First-principles data

Within HSE06, Mn2FeCo5Ni12 [Pm, No. 6] (remark: doubtful: it includes the strain energy of another functional's geometry) is found to have an E_mix (ref. MnFe3Ni6 and MnCo3Ni6, both P21/m) of -22.95 meV/atom.